Computed values

- CsK2BiF6 [R3]: DFT (PBEsol) calculated E_gap 4.89 eV